RaMg2Sb2 (space group P-3m1)
functional: r2SCAN+rVV10
principal EFG component Vzz at the Sb site: -0.75 ×10²¹ V/m²
Sb-site field-gradient asymmetry parameter: 0.00
modulus of the antimony nuclear quadrupole coupling e²Qq/h: 9.89 MHz
max. NQR freq. (Sb): 2.97 MHz

monoclinic Ra2Lu(BO3)2Cl (space group P2_1/m, no. 11)
functional: r²SCAN
principal EFG component Vzz at the Lu site: 10.7 ×10²¹ V/m²
Lu-site field-gradient asymmetry parameter: 0.29
modulus of the lutetium nuclear quadrupole coupling e²Qq/h: 904 MHz
max. NQR freq. (Lu): 192 MHz
principal EFG component Vzz at the Cl site: -1.15 ×10²¹ V/m²
Cl-site field-gradient asymmetry parameter: 0.92